Simulation summary

We ran r²SCAN on Ti$_{4}$PdN$_{3}$ (P6$_{3}$/mmc) and found that its bulk modulus B$_{0}$ is 234 GPa. We ran r²SCAN on Ti$_{10}$Sc$_{8}$N$_{21}$ (C2/m) and found that its bulk modulus B$_{0}$ is 192 GPa. We ran r²SCAN on SnRa$_{2}$ (Pnma) and found that its bulk modulus B$_{0}$ is 20 GPa. We ran r²SCAN on FeOs4AlB2 (P-6m2) and found that its bulk modulus B$_{0}$ is 292 GPa.